Task: estimate the transition-state theory on r2SCAN-D4//PBE0-D3(BJ) result for the gas-phase reaction SiH2I2 + HF → SiH2FI + HI (remark: not checked against measurements; the barrier from the reactants' complex may be much higher).
Answer: log10 of the rate per molecule in s⁻¹ at a co-reactant partial pressure of 100 Pa and 200 °C -6.6, log10 of the rate per molecule in s⁻¹ at a co-reactant partial pressure of 100 Pa and 300 °C -4.9 and log10 of the rate per molecule in s⁻¹ at a co-reactant partial pressure of 100 Pa and 400 °C -3.7

Task: estimate the transition-state theory on ωB97M(2)//PBE0-D3(BJ) result for the gas-phase reaction Li(Me-amd) + H2O → Li(OH) + HMe-amd (Me-amd: N,N'-dimethylacetamidinato) (remark: not checked against measurements; the saddle lies below the separated products; the reactants first form a complex; the barrier from the reactants' complex may be much higher).
Answer: log10 of the rate per molecule in s⁻¹ at a co-reactant partial pressure of 100 Pa and 200 °C 3.6, log10 of the rate per molecule in s⁻¹ at a co-reactant partial pressure of 100 Pa and 300 °C 4.2 and log10 of the rate per molecule in s⁻¹ at a co-reactant partial pressure of 100 Pa and 400 °C 4.7

Task: estimate the transition-state theory on ωB97M(2)//PBE0-D3(BJ) result for the gas-phase reaction Zn(NEt2)2 + H2S → Zn(NEt2)(SH) + HNEt2 (remark: not checked against measurements; the reactants first form a complex; the barrier from the reactants' complex may be much higher).
Answer: log10 of the rate per molecule in s⁻¹ at a co-reactant partial pressure of 100 Pa and 200 °C 2.4, log10 of the rate per molecule in s⁻¹ at a co-reactant partial pressure of 100 Pa and 300 °C 2.3 and log10 of the rate per molecule in s⁻¹ at a co-reactant partial pressure of 100 Pa and 400 °C 2.3

Q: What does transition-state theory on r2SCAN-D4//PBE0-D3(BJ) give for the gas-phase reaction Ga(dmap)3 + H2O → Ga(OH)(dmap)2 + Hdmap (dmap: 1-dimethylamino-2-propoxo) (remark: not checked against measurements; the barrier from the reactants' complex may be much higher)?
A: The log10 of the rate per molecule in s⁻¹ at a co-reactant partial pressure of 100 Pa and 200 °C is 0.8, the log10 of the rate per molecule in s⁻¹ at a co-reactant partial pressure of 100 Pa and 300 °C is 0.9 and the log10 of the rate per molecule in s⁻¹ at a co-reactant partial pressure of 100 Pa and 400 °C is 1.0.

Q: What does transition-state theory on ωB97M-V//PBE0-D3(BJ) give for the gas-phase reaction Ir(allyl)(cod) + NH3 → Ir(NH2)(cod) + propene (cod: 1,5-cyclooctadiene) (remark: not checked against measurements; the saddle lies below the separated products; a species has a lower, rearranged form; the barrier from the reactants' complex may be much higher)?
A: The log10 of the rate per molecule in s⁻¹ at a co-reactant partial pressure of 100 Pa and 200 °C is -5.3, the log10 of the rate per molecule in s⁻¹ at a co-reactant partial pressure of 100 Pa and 300 °C is -4.0 and the log10 of the rate per molecule in s⁻¹ at a co-reactant partial pressure of 100 Pa and 400 °C is -3.1.

Task: estimate the transition-state theory on ωB97M(2)//PBE0-D3(BJ) result for the gas-phase reaction Y(dmap)3 + H2O → Y(OH)(dmap)2 + Hdmap (dmap: 1-dimethylamino-2-propoxo) (remark: not checked against measurements; the saddle lies below the separated products; the reactants first form a complex; the barrier from the reactants' complex may be much higher).
Answer: log10 of the rate per molecule in s⁻¹ at a co-reactant partial pressure of 100 Pa and 200 °C 5.1, log10 of the rate per molecule in s⁻¹ at a co-reactant partial pressure of 100 Pa and 300 °C 5.9 and log10 of the rate per molecule in s⁻¹ at a co-reactant partial pressure of 100 Pa and 400 °C 5.8

Q: What does transition-state theory on CCSD(T)//PBE0-D3(BJ) give for the gas-phase reaction MgCp2 + NH3 → MgCp(NH2) + CpH (remark: not checked against measurements; the saddle lies below the separated products; the barrier from the reactants' complex may be much higher)?
A: The log10 of the rate per molecule in s⁻¹ at a co-reactant partial pressure of 100 Pa and 200 °C is -5.7, the log10 of the rate per molecule in s⁻¹ at a co-reactant partial pressure of 100 Pa and 300 °C is -4.1 and the log10 of the rate per molecule in s⁻¹ at a co-reactant partial pressure of 100 Pa and 400 °C is -3.0.

Task: estimate the transition-state theory on r2SCAN-D4//PBE0-D3(BJ) result for the gas-phase reaction Co(MeCp)(CO)2 + NH3 → Co(NH2)(CO)2 + MeCpH (remark: not checked against measurements; the saddle lies below the separated products; a ground state's spin is unsure; the products need a change of spin; the barrier from the reactants' complex may be much higher).
Answer: log10 of the rate per molecule in s⁻¹ at a co-reactant partial pressure of 100 Pa and 200 °C -16.4, log10 of the rate per molecule in s⁻¹ at a co-reactant partial pressure of 100 Pa and 300 °C -13.1 and log10 of the rate per molecule in s⁻¹ at a co-reactant partial pressure of 100 Pa and 400 °C -10.8

Task: estimate the transition-state theory on r2SCAN-D4//ωB97M-V result for the gas-phase reaction CoCl2(tmeda) + H2 → CoHCl(tmeda) + HCl (tmeda: tetramethylethylenediamine) (remark: not checked against measurements; the saddle lies below the separated products; oxidative addition wasn't searched).
Answer: log10 of the rate per molecule in s⁻¹ at a co-reactant partial pressure of 100 Pa and 200 °C -10.0, log10 of the rate per molecule in s⁻¹ at a co-reactant partial pressure of 100 Pa and 300 °C -6.7 and log10 of the rate per molecule in s⁻¹ at a co-reactant partial pressure of 100 Pa and 400 °C -4.5

Task: estimate the transition-state theory on ωB97M-V//PBE0-D3(BJ) result for the gas-phase reaction Sb(NEtMe)3 + NH3 → Sb(NH2)(NEtMe)2 + HNEtMe (remark: not checked against measurements; the barrier from the reactants' complex may be much higher).
Answer: log10 of the rate per molecule in s⁻¹ at a co-reactant partial pressure of 100 Pa and 200 °C -7.2, log10 of the rate per molecule in s⁻¹ at a co-reactant partial pressure of 100 Pa and 300 °C -5.6 and log10 of the rate per molecule in s⁻¹ at a co-reactant partial pressure of 100 Pa and 400 °C -4.4

Q: What does transition-state theory on r2SCAN-D4//PBE0-D3(BJ) give for the gas-phase reaction In(NMe2)3 + H2O → In(NMe2)2(OH) + HNMe2 (remark: not checked against measurements; the saddle lies below the separated products; the reactants first form a complex; the barrier from the reactants' complex may be much higher)?
A: The log10 of the rate per molecule in s⁻¹ at a co-reactant partial pressure of 100 Pa and 400 °C is 6.5.

Q: What does transition-state theory on r2SCAN-D4//PBE0-D3(BJ) give for the gas-phase reaction AuMe3(PMe3) + H2O → AuMe2(OH)(PMe3) + CH4 (remark: not checked against measurements; the barrier from the reactants' complex may be much higher)?
A: The log10 of the rate per molecule in s⁻¹ at a co-reactant partial pressure of 100 Pa and 200 °C is -10.3, the log10 of the rate per molecule in s⁻¹ at a co-reactant partial pressure of 100 Pa and 300 °C is -8.0 and the log10 of the rate per molecule in s⁻¹ at a co-reactant partial pressure of 100 Pa and 400 °C is -6.4.

Task: estimate the transition-state theory on ωB97M(2)//PBE0-D3(BJ) result for the gas-phase reaction Ir(MeCp)(chd) + HF → IrF(chd) + MeCpH (chd: 1,3-cyclohexadiene) (remark: not checked against measurements; the saddle lies below the separated products; the barrier from the reactants' complex may be much higher).
Answer: log10 of the rate per molecule in s⁻¹ at a co-reactant partial pressure of 100 Pa and 200 °C -13.4, log10 of the rate per molecule in s⁻¹ at a co-reactant partial pressure of 100 Pa and 300 °C -10.6 and log10 of the rate per molecule in s⁻¹ at a co-reactant partial pressure of 100 Pa and 400 °C -8.7

Task: estimate the transition-state theory on ωB97M-V//PBE0-D3(BJ) result for the gas-phase reaction SiH2Cl2 + H2O → SiHCl2(OH) + H2 (remark: not checked against measurements; the barrier from the reactants' complex may be much higher).
Answer: log10 of the rate per molecule in s⁻¹ at a co-reactant partial pressure of 100 Pa and 200 °C -12.1, log10 of the rate per molecule in s⁻¹ at a co-reactant partial pressure of 100 Pa and 300 °C -9.5 and log10 of the rate per molecule in s⁻¹ at a co-reactant partial pressure of 100 Pa and 400 °C -7.7

Task: estimate the transition-state theory on ωB97M(2)//PBE0-D3(BJ) result for the gas-phase reaction InCl3 + H2S → InCl2(SH) + HCl (remark: not checked against measurements; the saddle lies below the separated products; the barrier from the reactants' complex may be much higher).
Answer: log10 of the rate per molecule in s⁻¹ at a co-reactant partial pressure of 100 Pa and 200 °C 2.1, log10 of the rate per molecule in s⁻¹ at a co-reactant partial pressure of 100 Pa and 300 °C 2.2 and log10 of the rate per molecule in s⁻¹ at a co-reactant partial pressure of 100 Pa and 400 °C 2.3

Q: What does transition-state theory on PBE0-D3(BJ)//ωB97M-V give for the gas-phase reaction IrCl3 + H2 → IrHCl2 + HCl (remark: not checked against measurements; oxidative addition wasn't searched)?
A: The log10 of the rate per molecule in s⁻¹ at a co-reactant partial pressure of 100 Pa and 200 °C is 2.1, the log10 of the rate per molecule in s⁻¹ at a co-reactant partial pressure of 100 Pa and 300 °C is 2.5 and the log10 of the rate per molecule in s⁻¹ at a co-reactant partial pressure of 100 Pa and 400 °C is 2.9.

Task: estimate the transition-state theory on CCSD(T)//PBE0-D3(BJ) result for the gas-phase reaction Rh(EtCp)(chd) + H2 → RhH(chd) + EtCpH (chd: 1,3-cyclohexadiene) (remark: not checked against measurements; the saddle lies below the separated products; oxidative addition wasn't searched).
Answer: log10 of the rate per molecule in s⁻¹ at a co-reactant partial pressure of 100 Pa and 200 °C -17.4, log10 of the rate per molecule in s⁻¹ at a co-reactant partial pressure of 100 Pa and 300 °C -13.5 and log10 of the rate per molecule in s⁻¹ at a co-reactant partial pressure of 100 Pa and 400 °C -10.9

Q: What does transition-state theory on ωB97M(2)//PBE0-D3(BJ) give for the gas-phase reaction InMe3 + NH3 → InMe2(NH2) + CH4 (remark: not checked against measurements; the barrier from the reactants' complex may be much higher)?
A: The log10 of the rate per molecule in s⁻¹ at a co-reactant partial pressure of 100 Pa and 200 °C is -5.6, the log10 of the rate per molecule in s⁻¹ at a co-reactant partial pressure of 100 Pa and 300 °C is -4.1 and the log10 of the rate per molecule in s⁻¹ at a co-reactant partial pressure of 100 Pa and 400 °C is -3.1.

Q: What does transition-state theory on ωB97M(2)//PBE0-D3(BJ) give for the gas-phase reaction Cu(hfac)2 + H2 → CuH(hfac) + Hhfac (hfac: hexafluoroacetylacetonato) (remark: not checked against measurements; the saddle lies below the separated products; oxidative addition wasn't searched)?
A: The log10 of the rate per molecule in s⁻¹ at a co-reactant partial pressure of 100 Pa and 200 °C is -9.6, the log10 of the rate per molecule in s⁻¹ at a co-reactant partial pressure of 100 Pa and 300 °C is -7.1 and the log10 of the rate per molecule in s⁻¹ at a co-reactant partial pressure of 100 Pa and 400 °C is -5.3.

Task: estimate the transition-state theory on PBE0-D3(BJ) result for the gas-phase reaction Ge(OiPr)4 + H2S → Ge(OiPr)3(SH) + iPrOH (remark: not checked against measurements; the barrier from the reactants' complex may be much higher).
Answer: log10 of the rate per molecule in s⁻¹ at a co-reactant partial pressure of 100 Pa and 200 °C -4.5, log10 of the rate per molecule in s⁻¹ at a co-reactant partial pressure of 100 Pa and 300 °C -3.4 and log10 of the rate per molecule in s⁻¹ at a co-reactant partial pressure of 100 Pa and 400 °C -2.6

Task: estimate the transition-state theory on ωB97M(2)//PBE0-D3(BJ) result for the gas-phase reaction TaH5 + H2O → TaH4(OH) + H2 (remark: not checked against measurements; the reactants first form a complex; the barrier from the reactants' complex may be much higher; at the collision or kT/h limit).
Answer: log10 of the rate per molecule in s⁻¹ at a co-reactant partial pressure of 100 Pa and 200 °C 7.0

Task: estimate the transition-state theory on CCSD(T)//PBE0-D3(BJ) result for the gas-phase reaction ZnMe2 + H2S → ZnMe(SH) + CH4 (remark: not checked against measurements; the barrier from the reactants' complex may be much higher).
Answer: log10 of the rate per molecule in s⁻¹ at a co-reactant partial pressure of 100 Pa and 200 °C -5.6, log10 of the rate per molecule in s⁻¹ at a co-reactant partial pressure of 100 Pa and 300 °C -4.0 and log10 of the rate per molecule in s⁻¹ at a co-reactant partial pressure of 100 Pa and 400 °C -2.8

Q: What does transition-state theory on ωB97M(2)//PBE0-D3(BJ) give for the gas-phase reaction ScMe3 + NH3 → ScMe2(NH2) + CH4 (remark: not checked against measurements; the reactants first form a complex; the barrier from the reactants' complex may be much higher)?
A: The log10 of the rate per molecule in s⁻¹ at a co-reactant partial pressure of 100 Pa and 400 °C is 6.7.

Q: What does transition-state theory on ωB97M(2)//PBE0-D3(BJ) give for the gas-phase reaction Sb(OEt)3 + HF → SbF(OEt)2 + EtOH (remark: not checked against measurements; the reactants first form a complex; the barrier from the reactants' complex may be much higher)?
A: The log10 of the rate per molecule in s⁻¹ at a co-reactant partial pressure of 100 Pa and 200 °C is 3.1, the log10 of the rate per molecule in s⁻¹ at a co-reactant partial pressure of 100 Pa and 300 °C is 2.9 and the log10 of the rate per molecule in s⁻¹ at a co-reactant partial pressure of 100 Pa and 400 °C is 2.8.

Q: What does transition-state theory on ωB97M-V give for the gas-phase reaction Ir(acac)(cod) + H2 → IrH(cod) + Hacac (acac: acetylacetonato, cod: 1,5-cyclooctadiene) (remark: not checked against measurements; the saddle lies below the separated products; oxidative addition wasn't searched)?
A: The log10 of the rate per molecule in s⁻¹ at a co-reactant partial pressure of 100 Pa and 200 °C is -9.6, the log10 of the rate per molecule in s⁻¹ at a co-reactant partial pressure of 100 Pa and 300 °C is -5.9 and the log10 of the rate per molecule in s⁻¹ at a co-reactant partial pressure of 100 Pa and 400 °C is -4.3.

Task: estimate the transition-state theory on r2SCAN-D4//PBE0-D3(BJ) result for the gas-phase reaction La(NMe2)3 + NH3 → La(NH2)(NMe2)2 + HNMe2 (remark: not checked against measurements; the saddle lies below the separated products; the reactants first form a complex; the barrier from the reactants' complex may be much higher).
Answer: log10 of the rate per molecule in s⁻¹ at a co-reactant partial pressure of 100 Pa and 300 °C 6.3 and log10 of the rate per molecule in s⁻¹ at a co-reactant partial pressure of 100 Pa and 400 °C 5.8

Q: What does transition-state theory on ωB97M-V//PBE0-D3(BJ) give for the gas-phase reaction InBr3 + H2S → InBr2(SH) + HBr (remark: not checked against measurements; the saddle lies below the separated products; the barrier from the reactants' complex may be much higher)?
A: The log10 of the rate per molecule in s⁻¹ at a co-reactant partial pressure of 100 Pa and 200 °C is 0.4, the log10 of the rate per molecule in s⁻¹ at a co-reactant partial pressure of 100 Pa and 300 °C is 0.8 and the log10 of the rate per molecule in s⁻¹ at a co-reactant partial pressure of 100 Pa and 400 °C is 1.1.

Q: What does transition-state theory on r2SCAN-D4//PBE0-D3(BJ) give for the gas-phase reaction IrCp(CO)2 + NH3 → Ir(NH2)(CO)2 + CpH (remark: not checked against measurements; the saddle lies below the separated products; the barrier from the reactants' complex may be much higher)?
A: The log10 of the rate per molecule in s⁻¹ at a co-reactant partial pressure of 100 Pa and 200 °C is -8.5, the log10 of the rate per molecule in s⁻¹ at a co-reactant partial pressure of 100 Pa and 300 °C is -6.7 and the log10 of the rate per molecule in s⁻¹ at a co-reactant partial pressure of 100 Pa and 400 °C is -5.3.

Q: What does transition-state theory on ωB97M(2)//PBE0-D3(BJ) give for the gas-phase reaction Zn(NEtMe)2 + H2S → Zn(NEtMe)(SH) + HNEtMe (remark: not checked against measurements; the reactants first form a complex; the barrier from the reactants' complex may be much higher)?
A: The log10 of the rate per molecule in s⁻¹ at a co-reactant partial pressure of 100 Pa and 200 °C is 3.0, the log10 of the rate per molecule in s⁻¹ at a co-reactant partial pressure of 100 Pa and 300 °C is 2.9 and the log10 of the rate per molecule in s⁻¹ at a co-reactant partial pressure of 100 Pa and 400 °C is 2.8.

Q: What does transition-state theory on r2SCAN-D4//PBE0-D3(BJ) give for the gas-phase reaction Y(iPr-fmd)3 + NH3 → Y(NH2)(iPr-fmd)2 + HiPr-fmd (iPr-fmd: N,N'-diisopropylformamidinato) (remark: not checked against measurements; the saddle lies below the separated products; the barrier from the reactants' complex may be much higher)?
A: The log10 of the rate per molecule in s⁻¹ at a co-reactant partial pressure of 100 Pa and 200 °C is -1.3, the log10 of the rate per molecule in s⁻¹ at a co-reactant partial pressure of 100 Pa and 300 °C is 1.1 and the log10 of the rate per molecule in s⁻¹ at a co-reactant partial pressure of 100 Pa and 400 °C is 2.7.

Task: estimate the transition-state theory on r2SCAN-D4//PBE0-D3(BJ) result for the gas-phase reaction B(NEtMe)3 + H2S → B(NEtMe)2(SH) + HNEtMe (remark: not checked against measurements; the barrier from the reactants' complex may be much higher).
Answer: log10 of the rate per molecule in s⁻¹ at a co-reactant partial pressure of 100 Pa and 200 °C -5.9, log10 of the rate per molecule in s⁻¹ at a co-reactant partial pressure of 100 Pa and 300 °C -4.5 and log10 of the rate per molecule in s⁻¹ at a co-reactant partial pressure of 100 Pa and 400 °C -3.5

Task: estimate the transition-state theory on CCSD(T)//PBE0-D3(BJ) result for the gas-phase reaction Ti(OMe)4 + NH3 → Ti(NH2)(OMe)3 + MeOH (remark: not checked against measurements; the saddle lies below the separated products; the barrier from the reactants' complex may be much higher).
Answer: log10 of the rate per molecule in s⁻¹ at a co-reactant partial pressure of 100 Pa and 200 °C -3.6, log10 of the rate per molecule in s⁻¹ at a co-reactant partial pressure of 100 Pa and 300 °C -2.5 and log10 of the rate per molecule in s⁻¹ at a co-reactant partial pressure of 100 Pa and 400 °C -1.7